First-principles data

According to transition-state theory on rev-vdW-DF2//r2SCAN+rVV10 (no better than guessing on published processes), the initial uptake of Ge2H6 with no inhibitor on bare Si0.5Ge0.5(100), with buckled dimers (p(2×2)) versus amorphous SiO2 with 4.1 OH per nm² (precursor at 10 Pa) (remark: this method missed its lab check on sticking probabilities; first steps on ideal surfaces, not a film's selectivity; one patch of a glass that a learned potential made; the limits are for a further step that takes 1 s or no time; the slab has a lower form; this approach missed its lab check on selectivity; uptake on bare SiGe may be too low) has a lower-bound Δlog₁₀(uptake rate) at 400 °C (bare SiGe minus SiO2) of 8.7, a lower-bound Δlog₁₀(uptake rate) at 500 °C (bare SiGe minus SiO2) of 6.2, a lower-bound Δlog₁₀(uptake rate) at 600 °C (bare SiGe minus SiO2) of 4.9, an upper bound on log₁₀[r_uptake(bare SiGe)/r_uptake(SiO2)] at T = 400 °C of 10.5, an upper bound on log₁₀[r_uptake(bare SiGe)/r_uptake(SiO2)] at T = 500 °C of 9.1 and an upper bound on log₁₀[r_uptake(bare SiGe)/r_uptake(SiO2)] at T = 600 °C of 8.0.